First-principles data

SCAN+rVV10 run on Sn2Pb3MgTe6 (space group C2/m), external pressure of 8 GPa finished: calculated minimum direct energy gap = 0.362 eV